CdSe [P6$_{3}$mc] (wurtzite structure, in tension along [0001], other stresses relaxed) was studied in DFT-r2SCAN, where its ΔV/V$_{0}$ at 15% tensile strain equals 7.4 %, its ΔV/V$_{0}$ at 16.5% tensile strain equals 8.8 %, its ΔV/V$_{0}$ at 17.5% tensile strain equals 9.9 %, its ΔV/V$_{0}$ at 18.1% tensile strain equals 10.8 %, its ΔV/V$_{0}$ at 18.8% tensile strain equals 11.8 % and its ΔV/V$_{0}$ at 20% tensile strain equals 13.9 %.

Mo substituting for Ni at the coincidence interface of NiAl(110) with bcc Ta(110) (one solute atom per 0.70 nm², matched at 2:3 surface cells, rotated by 0°, Ta strained by 0.1% and 0.1%) was studied in RPBE (remark: the same calculation in r2SCAN missed its lab check; an idealized interface, with no sites tried inside the Ta; the conductor would break within itself first), where its Δ(2γ_int) per solute atom in the Rice-Wang model, solute on the NiAl fracture surface (negative = embrittling) equals 0.60 eV.

Within optB88-vdW//rev-vdW-DF2, the reaction Ni(tmeda)Cl2(g) + 2/3 NH3(g) → Ni(s) + tmeda(g) + 1/3 N2(g) + 2 HCl(g) (tmeda: tetramethylethylenediamine) (remark: this method missed its lab check, putting depositions too far uphill) is found to have a ZPE-uncorrected reaction energy (electronic energies only) of 1.35 eV, a reaction free energy at 200 °C with each gas at 1 bar of -0.21 eV, a reaction free energy at 300 °C with each gas at 1 bar of -0.47 eV and a reaction free energy at 400 °C with each gas at 1 bar of -0.73 eV.

gaseous TeCl(OEt) (name: chloro(ethoxo)tellurium) was studied in binary-encounter-Bethe (BEB) theory on G0W0 levels//ωB97X-D3(BJ) (remark: not checked against measurements), where its total ionisation cross section σ$_{ion}$ for 70 eV electrons equals 16.1 Å², its total ionisation cross section σ$_{ion}$ for 100 eV electrons equals 15.4 Å², its total ionisation cross section σ$_{ion}$ for 200 eV electrons equals 12.0 Å², its total ionisation cross section σ$_{ion}$ for 500 eV electrons equals 6.90 Å² and its total ionisation cross section σ$_{ion}$ for 1000 eV electrons equals 4.15 Å².

Within r²SCAN molecular dynamics, the recoil ejection of HfS from the surface of HfO$_{2}$($\bar{1}$11) (monoclinic phase), bare surface modified by O → S exchange at 3.1 nm⁻² (kick along the outward normal to the group HfS as a whole with ligands that it shared with its neighbours, which has 4 Hf-O, 1 Hf-S and 1 S-Hf bonds to the surface and whose Hf lies 1.48 Å below the highest atom, 1.31 nm² cell at 0 K, one trajectory after a recoil of 17.27 eV, the departing fragment being the kicked atoms with any ligands that hung on them, less any that have broken away) (remark: may be off, as the trajectory didn't conserve energy well) is found to have a retarding force on the leaving fragment at 140.83 fs of 0.25 eV/Å, a retarding force on the leaving fragment at 182.83 fs of 3.22 eV/Å, a retarding force on the leaving fragment at 245.82 fs of 0.86 eV/Å and a retarding force on the leaving fragment at 314.82 fs of 0.47 eV/Å.

Within DFT-PBEsol, Mn_3 on clean RuAl(110) (lowest flat-lying form) is found to have a smallest Mn-Mn separation within the cluster of 2.98 Å, a minimum distance to surface Ru atoms of 2.40 Å, a cluster charge by Bader (QTAIM) partitioning of 0.90 e, a net spin magnetisation of the cluster by Hirshfeld partitioning of 4.1 Bohr magnetons and a cluster adhesion energy referenced to the unrelaxed gas-phase cluster in its supported shape (positive means bound) of 10.23 eV.

Bi_Cu at the fcc Cu Σ9 (221)[1$\bar{1}$0] symmetric tilt grain boundary (one Bi atom per 0.39 nm² of boundary, pulled along its normal at 0 K with the lateral lattice held, 80-site bicrystal 5.1 Å across at its narrowest with boundaries 12 Å apart) was studied in DFT-r2SCAN (remark: not checked against measurements; less sure, as a step didn't converge; the boundary with Bi gave way in part first, so it may depend much on the loading steps), where its change in ideal tensile strength relative to the clean grain boundary equals -34.6 %.

A surface O atom (bonded to 2 Al, and to Si of the adsorbate; level with the adsorbate-free surface's top heavy atom; one of 2 alike) beside the adsorbed product of the step O-H* + O-SiH(NMe2)2* → (O)2SiH(NMe2)* + HNMe2 (earlier: SiH(NMe2)3 binds at O-H and loses NMe2 as HNMe2) on hydroxylated alpha-phase Al$_{2}$O$_{3}$ (0001) with 15.3 × 10¹⁴ bridging OH groups per cm² (coverage 0.73 per nm²) was studied in r²SCAN on r²SCAN+rVV10 geometries (remark: the product may have lower forms), where its Bader effective charge of oxygen in the ground state equals -1.64 e, its atoms-in-molecules (AIM) charge on O with the core vacancy present and its charge counted equals -0.93 e and its highest minus lowest initial-state O 1s core-level shift (CLS) among like atoms equals 0.13 eV.

Within r²SCAN on r²SCAN+rVV10 geometries, a free-standing (010) slab of polar orthorhombic (Pca21) ZrO$_{2}$ with 6 cation layers (polar axis c, 2×1 cell, bare, doped with 2 Y for Zr and 1 O vacancy per 54 Å² cell, dopants in the second cation layer) (remark: the same calculation in r2SCAN+rVV10 missed its lab check; the doped film is only metastable; the doped film is only metastable with the dopants in the middle; includes a rearrangement of a face with the dopants in the middle) is found to have a ΔE$_{seg}$ of Y from the middle of the slab (favorable if < 0) of 0.181 eV per Y.

A nitrogen vacancy paired with a silicon substitutional on boron in BN [F$\bar{4}$3m] (charge 0, spin 1, about C3v symmetry, nucleus: N with 4 B at 1.56 to 1.58 Å, 3.39 Å from the atom with the most spin, mean of 3 alike) was studied in r²SCAN on HSE06 geometries (remark: the sign means little, as η is near 1), where its ¹⁴N quadrupole coupling constant e²qQ/h equals 0.30 MHz.

Y on In's site in bixbyite In2O3 [Ia-3] (on the 24d site with 6 O neighbours at a mean 2.19 Å) was studied in DFT-HSE06 (remark: a further charge may be stable), where its only stable charge state equals 0.00 e.

Within DFT-HSE06, a silver substitutional on arsenic in As$_{2}$Se$_{3}$ [C2/m] (on the 4i site with 6 Se neighbours at a mean 2.68 Å) is found to have a d$_{min}$(Ag–Se), q = 0 of 2.64 Å, a magnitude of the Ag displacement from its lattice site for defect charge 0 of 0.12 Å, a d$_{min}$(Ag–Se), q = -1 of 2.57 Å, a magnitude of the Ag displacement from its lattice site for defect charge -1 of 0.06 Å, a d$_{min}$(Ag–Se), q = -2 of 2.58 Å and a magnitude of the Ag displacement from its lattice site for defect charge -2 of 0.57 Å.

Within r²SCAN on HSE06 geometries, a carbon substitutional on oxygen paired with a carbon substitutional on oxygen in beta-Ga$_{2}$O$_{3}$ [C2/m] (charge +1, spin 1/2, on the O site with 3 Ga at a mean 1.91 Å and the O site with 3 Ga at a mean 1.91 Å, about Ci symmetry) is found to have a sum of C atomic spin populations of 0.45 electrons, a sum of Ga atomic spin populations of 0.33 electrons and a sum of O atomic spin populations of 0.22 electrons.

substitutional W at the Al site of the Σ5 (210)[001] symmetric tilt grain boundary in CsCl-type NiAl (one solute atom per 0.73 nm²) was studied in DFT-PBEsol (remark: not checked against measurements), where its segregation energy at the most stable site, relative to a substitutional site in bulk NiAl (negative = favorable segregation) equals -0.82 eV.

The band of the C-C stretch of CH bonded to two C and Hf (the higher in wavenumber of 2 such; 4 modes per cell) at the reacting site after the step O-H* + HfCp2Me2 → O-Hf(C5H5)2Me* + CH4 on α-cristobalite SiO$_{2}$(101) surface with 4.9 single silanol groups per nm² (1.6 nm² cell) was studied in r²SCAN+rVV10 (remark: the product may have lower forms), where its average interatomic distance in the bonds that stretch equals 1.415 Å and its Cartesian IFC between the bonded atoms in the bond direction equals 29.3 eV/Å².

Within HSE06 on r²SCAN geometries, an O atom (bonded to 2 In, 1 Ga and 1 Zn; 3.24 Å from the defect) at an O vacancy (charge 0; the missing O was bonded to 1 In, 1 Ga and 1 Zn; nearest metals Zn at 1.5 Å, In at 1.6 Å, Ga at 2.6 Å, Ga at 3.3 Å and In at 3.7 Å) in amorphous InGaZnO4 (cooled at 3 K/ps) (remark: such values missed their lab check; a learned potential made the glass) is found to have a ¹⁷O C_Q of 1.91 MHz.